formula & space group & theory & remark & E_f [eV atom⁻¹] \\
\hline
CuMoNi & P-6m2, no. 187 & PBEsol & - & 0.01 \\
KRb3Br4F4 & Amm2 & WC & doubtful: it includes the strain energy of another functional's geometry & -1.87 \\
Ba2STe3 & P1, no. 1 & SCAN & doubtful: it includes the strain energy of another functional's geometry & -1.42 \\
IrRh2Pt & I-4m2 & PBEsol & - & 0.00 \\